Computed values

formula & symmetry & functional & magnetic moment per atom [μB/atom] \\
\hline
Sc5InAl2O12 & P1 & r2SCAN meta-GGA & 0.00 \\
VF4 & P2_1/c & r2SCAN+U & 0.00 \\